Simulation summary

Q: What does GGA-PBEsol give for TaCo5Zn4 in P4/mmm?
A: The magnetization M is 0.1 μB/atom.

Task: estimate the LDA result for lithium hexafluoromolybdate(IV) (Li2MoF6) in P312 ((0001) biaxial strain, ε = -0.5%).
Answer: magnetization M 0.2 μB/atom

Task: estimate the r²SCAN result for L12 CrPd3 in Pm-3m (+0.8% biaxial strain in the (001) plane).
Answer: magnetization M 0.0 μB/atom

Task: estimate the GGA-PBEsol result for Ba3FeTa2O9 in P-3m1 ((0001) biaxial strain, ε = +3%).
Answer: magnetization M 0.3 μB/atom

Q: What does HSE give for Cr2Pd3Pt3 in Fmmm (FM ordering)?
A: The magnetization M is 0.7 μB/atom.

Task: estimate the GGA-PBEsol result for ScNi5 in P6/mmm (shear strain of +2.25% between the [1-100] and [11-20] directions).
Answer: magnetization M 0.2 μB/atom

Task: estimate the GGA-PBEsol result for CrCoCuCd in P4/nmm (in the CrCoCuIn lattice).
Answer: magnetization M 0.8 μB/atom

Task: estimate the r²SCAN+D3(BJ) result for W2VS4Se2 in P3m1 (FM ordering).
Answer: magnetization M 0.1 μB/atom

Q: What does GGA-PBEsol give for CoPd4Ni2Cu in P4mm ((001) biaxial strain, ε = +2%) (remark: doubtful: the k-mesh, or the interpolation on it, may be too coarse)?
A: The magnetization M is 0.6 μB/atom.

Q: What does LDA give for CoCu2Pt2Pd4 in Imm2?
A: The magnetization M is 0.3 μB/atom.

Task: estimate the GGA-PBEsol result for UGa in Cmmm (started as Cmcm) (remark: doubtful).
Answer: magnetization M 0.3 μB/atom

Task: estimate the HSE result for Zr3Ti3CN2 in P31m.
Answer: magnetization M 0.2 μB/atom